First-principles data

| crystal | symmetry | functional | remark | result |
|---|---|---|---|---|
| tetragonal Li₃AgAt₄ | I4̄2m, #121 | r²SCAN+rVV10 | - | theoretical minimum direct band gap 2.79 eV; theoretical E_g (with SOC) 2.00 eV; theoretical smallest direct gap including spin–orbit coupling (SOC) 2.00 eV |
| trigonal Tl₂TcF₆ | P3̄m1, #164 | HSE06 hybrid DFT | - | theoretical minimum direct band gap 4.33 eV |
| monoclinic KHAs₂O₆ | P2₁/c, #14 | HSE06 hybrid DFT | - | theoretical minimum direct band gap 5.14 eV; theoretical E_g (with SOC) 5.12 eV |
| monoclinic Na₃In₂CrO₆ | C2/m, #12 | HSE06 hybrid DFT | - | theoretical minimum direct band gap 3.83 eV |
| RbK3Zn2Pb2 | Pm | HSE06 hybrid DFT | - | theoretical minimum direct band gap 0.79 eV; theoretical E_g (with SOC) 0.52 eV; theoretical smallest direct gap including spin–orbit coupling (SOC) 0.88 eV |
| monoclinic C₁₀H₈Br₂HgN₂S₂ | C2/c, #15 | r²SCAN+rVV10 | - | theoretical minimum direct band gap 3.45 eV; theoretical E_g (with SOC) 3.41 eV |
| orthorhombic NaBa₃Sm₃Si₆O₂₀ | Ama2, #40 | HSE06 hybrid DFT | 4f levels left out | theoretical minimum direct band gap 6.46 eV |
| orthorhombic Li₂PbCuF₈ | Cmmm, #65 | HSE06 hybrid DFT | - | theoretical minimum direct band gap 3.58 eV; theoretical E_g (with SOC) 3.56 eV |